DFT results

Formula & Space group & Method & Permittivity at 633 nm (ε1) & Permittivity at 633 nm (ε2) \\
\hline
Ba$_2$Zn$_3$GaAl$_4$ & P$\bar{4}$m2, no. 115 & r²SCAN & -3.5 & 23 \\
Ca2N & P-3m1 & r2SCAN+rVV10 & 5.6 & 1.4 \\
Sc6Sb2Te3Se & C2/m & r²SCAN & 4.5 & 7.7 \\
LaPdAg$_2$In$_4$ & R$\bar{3}$m, no. 166 & r²SCAN & -4.2 & 24 \\
Sr$_2$AgAu & P2$_1$/m, no. 11 & r²SCAN & -4.9 & 9.9 \\
Ca8RhSn2 & C2/m & r²SCAN & 1.4 & 17 \\
Ba$_2$Pt$_6$AsP & R$\bar{3}$m, no. 166 & r²SCAN & 1.7 & 18 \\
Mn4AlSiC2 & P-6m2 & r²SCAN & 8.6 & 26 \\
TaNb$_{14}$Sn & P4/mmm, no. 123 & r²SCAN & -9.3 & 20 \\
Mg$_2$Ni$_3$Si$_5$ & Cmc2$_1$, no. 36 & r²SCAN & 3.0 & 21 \\
MnFeRh$_6$ & P4/mmm, no. 123 & r²SCAN & -25 & 35 \\
La$_4$Sb$_2$N & I4/mmm, no. 139 & r2SCAN+rVV10 & 6.1 & 7.3 \\